a-InGaO (In:Ga = 2:1), O atom (bonded to 2 In and 1 Ga; 2.48 Å from the defect) at interstitial H (charge -1; as a hydroxyl; nearest metals In at 2.4 Å, In at 2.5 Å, In at 2.5 Å, In at 2.9 Å and Ga at 3.2 Å) by r2SCAN (remark: such values missed their lab check; a learned potential made the glass; it may ionize in a larger cell; metals trap two of the electrons, and in HSE06 such forms are almost never as stable as charge +1; includes a lasting rearrangement of the glass) → ¹⁷O QCC (C_Q) 5.69 MHz, asymmetry parameter η of the electric field gradient tensor 0.75
a-InGaO (In:Ga = 1:5), O atom (bonded to 1 In and 2 Ga at 1.88 to 2.08 Å), pristine, quenched model 4 by r2SCAN with semicore states (remark: such values missed their lab check; a learned potential made the glass) → ¹⁷O QCC (C_Q) 4.05 MHz